Q: What does HSE06 give for O vacancy near the amorphous Al₂O₃/amorphous InGa₃Zn₂O₈ interface (1.9 Å into the amorphous Al2O3 from interface 1, at a site bonded to 2 Al + 1 Ga) (remark: one site in one model; one charge is only metastable; a nearby site is lower; a lower state of another sort isn't counted; a lower structure may be missing; this method missed its lab check)?
A: The defect level (+2/+1) above EV of a-InGa₃Zn₂O₈ is 3.49 eV, the (+2/+1) charge transition level below the CBM of amorphous InGa₃Zn₂O₈ is -0.63 eV, the defect level (+2/+1) above EV of a-Al₂O₃ is 3.19 eV, the (+2/+1) charge transition level below the CBM of amorphous Al₂O₃ is 2.24 eV, the defect level (+2/0) above EV of a-InGa₃Zn₂O₈ is 3.24 eV and the (+2/0) charge transition level below the CBM of amorphous InGa₃Zn₂O₈ is -0.38 eV.

Q: What does HISS give for near-interfacial V_O defect with one N atom added, a-HfO₂ on a-InGa₃Zn₂O₈ (0.1 Å into the amorphous HfO2 from interface 2) (remark: one site in one model; a metastable level in HSE06; the same calculation in HSE06 missed its lab check)?
A: The defect level (0/-1) above EV of a-InGa₃Zn₂O₈ is 2.26 eV.